When intermetallic Y3Pd12Ag (space group P4/mmm) is calculated with r²SCAN, the DOS within ~0.4 eV of E_F is 0.621 states/eV per atom. We ran WC on a (10-11) film of magnesium lanthanum arsenide (Mg2LaAs2) (≈10-Å-thick layer, indices in the ordered crystal's lattice basis) and found that its E_vac − E_F is 4.32 eV. We ran HISS+SOC on the (100) surface of Cs2TlCl5 (space group I4mm) (19.3 Å film) and found that its calculated band gap is 4.05 eV. When a (001)-oriented surface of gold indium antimonide (Au6In3Sb2) (space group P2_1/c) (4.9 Å slab) is calculated with rev-vdW-DF2, the calculated band gap is 0.00 eV. We ran GGA-PBEsol on intermetallic Sc2Co3Ga (space group R-3m) and found that its a-axis length is 4.970 Å and its unit-cell edge length c is 11.46 Å. When the (100) surface of LaPdMnGe2 (space group I-4m2) (6.4 Å film) is calculated with HISS, the calculated band gap is 0.00 eV. When intermetallic SrCa2Au3(110) (space group P4/mmm) (12.9 Å slab) is calculated with r²SCAN, the DOS within ~0.2 eV of E_F is 0.696 states/eV per atom. We ran GGA-PBEsol on intermetallic NbCoPb (space group F-43m) and found that its electron effective mass is 1.35 m₀.